| formula | symmetry | case | method | remark | result |
|---|---|---|---|---|---|
| ordered Mg₀.₈Hg₀.₂O | No. 12 | - | G₀W₀@r2SCAN | - | lowest direct QP gap from one-shot GW starting from r2SCAN 4.21 eV; minimum direct gap minus fundamental gap from G0W0 on top of r2SCAN 0.65 eV |
| Co₆Ge₆Ti | No. 191 | - | r2SCAN meta-GGA | - | compression modulus 191 GPa |
| tetragonal silicon disulfide | - | - | r2SCAN+rVV10 | - | shear modulus 23 GPa; Young modulus 56 GPa |
| MgTiN2 | R-3m | - | r2SCANh | - | computed Eg (direct) 2.41 eV; density ρ 4.29 g cm⁻³; energy above the convex hull of competing phases -134 meV/atom |
| ordered PbSe₀.₂₅S₀.₇₅ | No. 166 | - | HSE06 hybrid DFT | - | computed electronic band gap 0.85 eV |
| AgDySn | No. 186 | - | r2SCAN meta-GGA | - | E_f -0.67 eV/atom |
| Al₂CaS₂Se₂ | No. 40 | (110) surface plane | r2SCAN meta-GGA | - | specific surface energy 0.41 J m-2 |
| Ba₂O₅Sc₂ | No. 55 | - | r2SCANh | - | computed electronic band gap 3.91 eV |
| SrMg2N2 | P-3m1 | - | diffusion Monte Carlo on cohesion (with LDA's fixed nodes) | - | diffusion Monte Carlo cohesive energy 3.71 eV/atom |
| Hf₆InN | No. 148 | (101̄1) surface plane | r2SCAN meta-GGA | - | work function 3.77 eV |
| Mg₂P₂Zn | No. 156 | - | G₀W₀@r2SCAN, before the exciton | - | computed Eg (G0W0, no excitonic correction) 1.89 eV |
| CrP₃O₉ (chromium metaphosphate) | No. 9 | - | HSE06 hybrid DFT | the magnetic order is undecided | largest atom-resolved magnetic moment 2.44 μB; magnetisation μ0M 0.22 T; energy of the lowest non-ferromagnetic order relative to the ferromagnetic state -1 meV per magnetic atom |